rhombohedral In₄TeSe₂S (space group R3m, rhombohedral) / PBE+D3(BJ) / lattice constant a: 4.078 Å / lattice constant c: 49.87 Å / density: 5.389 g/cm³ / mean distance to the nearest neighbour: 2.681 Å
orthorhombic MoPAs (space group Cmc2₁, orthorhombic), +1.2% uniaxial deformation along [100] / LDA / density of states within about 0.2 eV of the Fermi level: 0.192 states/eV per atom